Computed values

Sr2UCdO6 (Fm-3m) / GGA-PBEsol / volumetric mass density: 6.734 g/cc / average nearest-neighbor distance: 2.257 Å / lattice constant a: 8.496 Å / ⟨dNN⟩ (Cd site, 6-fold coordination): 2.195 Å
intermetallic CaZr2Mo (P4/mmm) / r²SCAN / volumetric mass density: 5.209 g/cc / average nearest-neighbor distance: 2.972 Å / lattice constant a: 3.382 Å / c-axis lattice parameter: 8.875 Å / ⟨dNN⟩ (Ca site, 14-fold coordination): 3.754 Å